First-principles data

A neutral Ag vacancy in AgScTe2 (P-421m) was studied in r2SCAN+rVV10, where its change of the net moment by a vacancy equals 0.00 μB. Within HSE06 hybrid DFT, Ca4Sb2Te (I-42d, tetragonal) is found to have a volume of 30.5 Å³ per atom.